Simulation summary

Task: estimate the hybrid DFT (HSE06) result for Zn2InRuO6 in C2/c.
Answer: calculated VBM–CBM gap 2.39 eV

Q: What does hybrid DFT (HSE06) give for V3Si2O8 in Pc?
A: The calculated VBM–CBM gap is 1.70 eV.

Task: estimate the hybrid DFT (HSE06) result for antiperovskite Ca3PbO in Pm-3m.
Answer: calculated VBM–CBM gap 0.41 eV

Q: What does hybrid DFT (HSE06) give for K4AsBr in I41/amd?
A: The calculated VBM–CBM gap is 0.71 eV.

Q: What does hybrid DFT (HSE06) give for Li2Sr5Cl12 in C2/m?
A: The calculated VBM–CBM gap is 6.20 eV.

Task: estimate the hybrid DFT (HSE06) result for ZnV2Te4 in I41/amd.
Answer: calculated VBM–CBM gap 0.00 eV

Task: estimate the hybrid DFT (HSE06) result for Na3MgHP2O8 in P-1.
Answer: calculated VBM–CBM gap 6.94 eV

Task: estimate the hybrid DFT (HSE06) result for K2Ca(SeO3)2 in R-3m.
Answer: calculated VBM–CBM gap 5.81 eV

Task: estimate the hybrid DFT (HSE06) result for Li8Fe4O11 in P1.
Answer: calculated VBM–CBM gap 2.17 eV

Task: estimate the hybrid DFT (HSE06) result for Li2UZr2Se6 in C2/m.
Answer: calculated VBM–CBM gap 0.00 eV

Q: What does DFT (r2SCAN) give for ordered Cs0.5K0.375Na0.125F in R-3m?
A: The calculated VBM–CBM gap is 6.38 eV.

Q: What does DFT (r2SCAN) give for BaReH9 in Cmcm?
A: The calculated VBM–CBM gap is 4.41 eV.